formula & space group & theory & result \\
\hline
Ba2Mg6Sn3 & P-62m, No. 189 & r²SCAN & states at Fermi level with spin-orbit coupling 0.33 per eV per atom \\
Sc4HfAg & P4/mmm & r²SCAN & states at Fermi level with spin-orbit coupling 1.19 per eV per atom \\
AuCaInY & P4mm, No. 99 & r²SCAN & states at Fermi level with spin-orbit coupling 0.54 per eV per atom \\
Pt2Sn2Sr & P21/m, No. 11 & r²SCAN & states at Fermi level with spin-orbit coupling 0.40 per eV per atom \\
Cu5PdPt6 & P2/m, No. 10 & r²SCAN & states at Fermi level with spin-orbit coupling 0.91 per eV per atom \\
Nb4AuC2S & P-6m2 & r²SCAN & states at Fermi level with spin-orbit coupling 0.37 per eV per atom \\
Pt8RhY3 & R3m, No. 160 & r²SCAN & states at Fermi level with spin-orbit coupling 0.83 per eV per atom; cohesive energy with spin-orbit coupling 5.80 eV/atom \\
CaSr2Te4Y & P2/m, No. 10 & r2SCAN+rVV10 & states at Fermi level with spin-orbit coupling 0.29 per eV per atom \\
Ca4Bi2N & I4/mmm & r2SCAN+rVV10 & states at Fermi level with spin-orbit coupling 0.42 per eV per atom \\
CoIrO6Zn & P-31c, No. 163 & r2SCAN+U & states at Fermi level with spin-orbit coupling 0.40 per eV per atom \\
Ca4In5Pt2 & P2/m, No. 10 & r²SCAN & states at Fermi level with spin-orbit coupling 0.48 per eV per atom \\
Sr2Au4SnGe3 & P-4m2 & r²SCAN & states at Fermi level with spin-orbit coupling 0.35 per eV per atom \\